DFT results

Formula, Space group, Case, Functional, "r_min(K–O), charge state q = +1 [angstrom]", Displacement of K from the lattice site in charge state +1 [angstrom], "r_min(K–O), charge state q = 0 [angstrom]", Displacement of K from the lattice site in charge state 0 [angstrom], "r_min(K–O), charge state q = -1 [angstrom]", Displacement of K from the lattice site in charge state -1 [angstrom]
MgZnO2, Pmc21, "K substituting for Mg (KMg), an ordered alloy", DD-RSH-CAM, 2.38, 0.15, 2.38, 0.17, 2.40, 0.15